Compound & Symmetry & System & Method & Surface energy per unit area [J m-2] \\
\hline
Nb$_3$O$_9$Sc(100) & P2$_1$/m & - & r²SCAN & 0.47 \\
LiVN2 & Pna21 & (120) surface & r²SCAN & 1.47 \\
CdMgSe$_2$(120) & Pna2$_1$ & - & r2SCAN+rVV10 & 0.51 \\
ThNiGe3 & P2/m & (11-2) surface, no spin & r²SCAN & 0.95 \\